- CaZn4 [I4/mmm, No. 139]: r2SCAN absorption cross section per unit volume of a small sphere in water from 400 to 700 nm 10 μm²/μm³, absorption cross section per unit volume of a small sphere in water from 700 to 1350 nm 3.2 μm²/μm³
- Ti2IrN [R-3m]: r2SCAN mean Bader basin volume V_Bader of Ti 8.7 Å^3, mean Bader basin volume V_Bader of Ir 21.2 Å^3, mean Bader basin volume V_Bader of N 10.7 Å^3
- Rb2Mg2O3 [P21/c]: r2SCAN principal EFG component Vzz at the Rb site -10.3 ×10²¹ V/m², (Vxx − Vyy)/Vzz at the Rb site 0.94, absolute value of the nuclear quadrupole coupling constant of rubidium 33.4 MHz, position of the highest-frequency peak in the rubidium NQR spectrum 19.0 MHz, principal EFG component Vzz at the Mg site 1.45 ×10²¹ V/m², (Vxx − Vyy)/Vzz at the Mg site 0.46
- FeRh4Zn2In [P4/mmm, No. 123]: r2SCAN shear modulus G 84.7 GPa, modulus of elasticity 222 GPa, transverse contraction ratio 0.31, ρ 10.5 g/cc, incompressibility K 194 GPa, elastic anisotropy (universal index) 0.55
- Sc4Zn3Sn [R-3m, No. 166]: r2SCAN N(EF) 0.67 per eV per atom
- Dy-123 (Dy-123): r2SCAN plasma frequency ωp 2.26 eV, √⟨v_F²⟩ 3.74 ×10⁵ m/s, figure of merit ρ0λ 37.3 ×10⁻¹⁶ Ω m², minimum plasma frequency 0.48 eV, max. plasma freq. 3.39 eV, ρλ product along the best axis 17.5 ×10⁻¹⁶ Ω m²
- Sc2Ta4Zn3C3 [C2/c, No. 15]: r2SCAN plasma frequency ωp 2.42 eV, √⟨v_F²⟩ 2.88 ×10⁵ m/s, figure of merit ρ0λ 26.5 ×10⁻¹⁶ Ω m², minimum plasma frequency 2.13 eV, max. plasma freq. 2.84 eV, ρλ product along the best axis 20.4 ×10⁻¹⁶ Ω m²
- SrAuF6 [C2/m, No. 12]: r2SCAN band-gap shift per unit pressure -36.4 meV/GPa, calculated ∂Eg/∂(ln V) 1.60 eV, calculated aV (lowest direct gap) 1.45 eV, normalized volume derivative of the magnetic moment, (V/M)(dM/dV) 0.16, incompressibility K 43.9 GPa